We ran r²SCAN on HfWN [Cm] and found that its mean distance from the Hf site to its 3 nearest neighbours is 2.187 Å.